When the reaction [C6H7N]* + MoCl5 → [C6H7N]·MoCl5 at a full inhibitor layer of aniline (bound by aniline → aniline*; 0.9 per nm²) on amorphous Al₂O₃ surface with 7.2 F atoms per nm² (1.11 nm² cell, gas at 10 Pa) is calculated with transition-state theory on rev-vdW-DF2//r2SCAN+rVV10 (remark: not checked against measurements; one patch of a glass that a learned potential made; the slab has a lower form; with estimated vibrations), the log10 of the site-normalized net reaction rate in s⁻¹ at 250 °C, with competing channels neglected is -5.7, the log10 of the site-normalized net reaction rate in s⁻¹ at 400 °C, with competing channels neglected is -4.8 and the log10 of the site-normalized net reaction rate in s⁻¹ at 550 °C, with competing channels neglected is -4.2.
When the reaction O-H* + HfCp(OMe)3 → O-Hf(OMe)3* + CpH (HfCp(OMe)3 = (cyclopentadienyl)trimethoxohafnium) at a full inhibitor layer of aniline (bound by aniline + OH* → C6H6N* + H2O; 4.2 per nm²) on amorphous HfO₂ film surface with an areal OH density of 6.7/nm² (1.19 nm² cell, gas at 10 Pa) is calculated with transition-state theory on ωB97M-V//r2SCAN+rVV10 (remark: not checked against measurements; from a constrained structure, not a true saddle; one patch of a glass that a learned potential made; the final products' energy is unknown; with estimated vibrations), the log10 of the site-normalized net reaction rate in s⁻¹ at 150 °C, with competing channels neglected is -43.1, the log10 of the site-normalized net reaction rate in s⁻¹ at 250 °C, with competing channels neglected is -36.3 and the log10 of the site-normalized net reaction rate in s⁻¹ at 350 °C, with competing channels neglected is -31.6.
We ran transition-state theory on rev-vdW-DF2//r2SCAN+rVV10 on the reaction [C4H9S]* + WCl5 → Cl* + [C4H9S]WCl4 at a full inhibitor layer of butanethiol (bound by BuSH → C4H9S* + ½ H2; 6.1 per nm²) on bare W(110) (1.48 nm² cell, gas at 10 Pa) (remark: not checked against measurements; a higher saddle may lie on the way; an inhibitor lifts off the surface, over an unknown barrier; from a constrained structure, not a true saddle; includes a rearrangement of the surface; the adsorbed precursor is ionized, so this holds only at about one per cell; the separated products may be too high; the top may be a constrained point on the way into the layer; with estimated vibrations) and found that its log10 of the site-normalized net reaction rate in s⁻¹ at 250 °C, with competing channels neglected is -18.4, its log10 of the site-normalized net reaction rate in s⁻¹ at 400 °C, with competing channels neglected is -14.5 and its log10 of the site-normalized net reaction rate in s⁻¹ at 550 °C, with competing channels neglected is -11.9.
When the reaction [C6H6N]* + Si2Cl6 → Cl* + [C6H6N]Si(SiCl3)Cl2 at a full inhibitor layer of aniline (bound by aniline → C6H6N* + ½ H2; 5.4 per nm²) on bare Cu(111) (1.48 nm² cell, gas at 10 Pa) is calculated with transition-state theory on r2SCAN+rVV10 (remark: not checked against measurements; a higher saddle may lie on the way; a surface atom is drawn up, over an unknown barrier; an inhibitor lifts off the surface, over an unknown barrier; an unconfirmed saddle; with estimated vibrations), the log10 of the site-normalized net reaction rate in s⁻¹ at 250 °C, with competing channels neglected is -16.7, the log10 of the site-normalized net reaction rate in s⁻¹ at 400 °C, with competing channels neglected is -13.0 and the log10 of the site-normalized net reaction rate in s⁻¹ at 550 °C, with competing channels neglected is -10.6.
When the reaction MoCl5 → MoCl5* (between the inhibitors) at a full inhibitor layer of benzenethiol (bound by PhSH → C6H5S* + ½ H2; 2.8 per nm²) on clean TiN(100) (1.78 nm² cell, gas at 10 Pa) is calculated with transition-state theory on optB88-vdW//r2SCAN+rVV10 (remark: not checked against measurements; a lower path may exist; from a constrained structure, not a true saddle; the inhibitors move aside, over an unknown barrier; the product can fall back, so it assumes a further step that takes 1 s; the top may be a constrained point on the way into the layer; with estimated vibrations), the log10 of the site-normalized net reaction rate in s⁻¹ at 250 °C, with competing channels neglected is -5.5, the log10 of the site-normalized net reaction rate in s⁻¹ at 400 °C, with competing channels neglected is -1.5 and the log10 of the site-normalized net reaction rate in s⁻¹ at 550 °C, with competing channels neglected is -1.0.
When the reaction MoH2(PhEt)* + H2 → MoH2(H2)* + PhEt on Si(100)-(2×1), with one H on each dimer atom, carrying the product of Mo(PhEt)2 → Mo(PhEt)* + PhEt (with further changes of bonds) (1.18 nm² cell, gas at 10 Pa) is calculated with transition-state theory on r2SCAN+rVV10 (remark: not checked against measurements; a lower path may exist; a structure isn't fully relaxed; the adsorbed product is no minimum; the precursor's own reaction is doubtful; the products lie above the transition state), the log10 of the site-normalized net reaction rate in s⁻¹ at 150 °C, with competing channels neglected is -24.3, the log10 of the site-normalized net reaction rate in s⁻¹ at 250 °C, with competing channels neglected is -17.9, the log10 of the site-normalized net reaction rate in s⁻¹ at 350 °C, with competing channels neglected is -13.7 and the log10 of the site-normalized net reaction rate in s⁻¹ at 450 °C, with competing channels neglected is -10.7.
We ran transition-state theory on HSE06-D3(BJ)//r2SCAN+rVV10 on the reaction N-H* + MoOCl4 → N-MoCl4(OH)* on α-cristobalite SiO2(101) with 4.9 NH2 per nm² (1.63 nm² cell, gas at 10 Pa) (remark: r2SCAN+rVV10 missed its lab check on sticking probabilities; includes a surface proton's move; other bonds change too; the product can fall back, so it assumes a further step that takes 1 s; the saddle may be that of another motion; the slab has a lower form; the surface is metastable, as it has a lower form; with estimated vibrations) and found that its log10 of the site-normalized net reaction rate in s⁻¹ at 150 °C, with competing channels neglected is -17.4, its log10 of the site-normalized net reaction rate in s⁻¹ at 250 °C, with competing channels neglected is -15.7, its log10 of the site-normalized net reaction rate in s⁻¹ at 350 °C, with competing channels neglected is -15.5 and its log10 of the site-normalized net reaction rate in s⁻¹ at 450 °C, with competing channels neglected is -15.4.
When the reaction HfCl4 → HfCl3* + Cl* at a full inhibitor layer of imidazole (bound by imidazole → C3H3N2* + ½ H2; 4.4 per nm²) on clean ruthenium (0001) surface (1.57 nm² cell, gas at 10 Pa) is calculated with transition-state theory on rev-vdW-DF2//r2SCAN+rVV10 (remark: not checked against measurements; the inhibitors move aside, over an unknown barrier; the product can fall back, so it assumes a further step that takes 1 s; with estimated vibrations), the log10 of the site-normalized net reaction rate in s⁻¹ at 150 °C, with competing channels neglected is -4.9, the log10 of the site-normalized net reaction rate in s⁻¹ at 250 °C, with competing channels neglected is -4.4 and the log10 of the site-normalized net reaction rate in s⁻¹ at 350 °C, with competing channels neglected is -5.7.
We ran transition-state theory on optB88-vdW//r2SCAN+rVV10 on the reaction [C4H9S]* + MoF6 → F* + [C4H9S]MoF5* at a full inhibitor layer of butanethiol (bound by BuSH → C4H9S* + ½ H2; 5.9 per nm²) on bare Mo(110) (1.54 nm² cell, gas at 10 Pa) (remark: not checked against measurements; each molecule is taken to wait as the bound ion; from a constrained structure, not a true saddle; the adsorbed precursor is ionized, so this holds only at about one per cell; the product can fall back, so it assumes a further step that takes 1 s; the top may be a constrained point on the way into the layer; with estimated vibrations) and found that its log10 of the site-normalized net reaction rate in s⁻¹ at 250 °C, with competing channels neglected is -6.5, its log10 of the site-normalized net reaction rate in s⁻¹ at 400 °C, with competing channels neglected is -6.5 and its log10 of the site-normalized net reaction rate in s⁻¹ at 550 °C, with competing channels neglected is -7.5.
When the reaction O-H* + HfCl4 → O-HfCl3* + HCl on hydroxylated rutile SnO₂ (110) slab with 4.7 terminal OH/nm² and 4.7 bridging OH/nm² (1.29 nm² cell, gas at 10 Pa) is calculated with transition-state theory on optB88-vdW//r2SCAN+rVV10 (remark: r2SCAN+rVV10 missed its lab check on sticking probabilities; sensitive to the slab's thickness), the log10 of the site-normalized net reaction rate in s⁻¹ at 150 °C, with competing channels neglected is 3.4, the log10 of the site-normalized net reaction rate in s⁻¹ at 250 °C, with competing channels neglected is 4.1, the log10 of the site-normalized net reaction rate in s⁻¹ at 350 °C, with competing channels neglected is 4.1 and the log10 of the site-normalized net reaction rate in s⁻¹ at 450 °C, with competing channels neglected is 4.0.
We ran transition-state theory on optB88-vdW//r2SCAN+rVV10 on the reaction Ru(tmm)(CO)3 → Ru(tmm)(CO)2* + CO (Ru(tmm)(CO)3 = tricarbonyl(trimethylenemethane)ruthenium) at a full inhibitor layer of (dimethylamino)trimethylsilane (bound by SiMe3(NMe2) + H* → SiC3H9* + C2H7N; 2.7 per nm²), less one molecule per cell, on amorphous MoO₃ with 4.1 OH/nm² (model of the native oxide on Mo) (1.46 nm² cell, gas at 10 Pa) (remark: not checked against measurements; a structure isn't fully relaxed; from a constrained structure, not a true saddle; one patch of a glass that a learned potential made; with estimated vibrations) and found that its log10 of the site-normalized net reaction rate in s⁻¹ at 250 °C, with competing channels neglected is -7.4 and its log10 of the site-normalized net reaction rate in s⁻¹ at 350 °C, with competing channels neglected is -6.2.
We ran transition-state theory on rev-vdW-DF2//r2SCAN+rVV10 on the reaction Ge-H* + B2H6 → Ge-B2H5* + H2 on Si₀.₅Ge₀.₅(100)-(2×1):H (1 H per dimer atom) (1.22 nm² cell, gas at 10 Pa) (remark: this method missed its lab check on sticking probabilities; one random arrangement of the alloy; other bonds change too) and found that its log10 of the site-normalized net reaction rate in s⁻¹ at 150 °C, with competing channels neglected is -10.6, its log10 of the site-normalized net reaction rate in s⁻¹ at 250 °C, with competing channels neglected is -8.2, its log10 of the site-normalized net reaction rate in s⁻¹ at 350 °C, with competing channels neglected is -6.5 and its log10 of the site-normalized net reaction rate in s⁻¹ at 450 °C, with competing channels neglected is -5.2.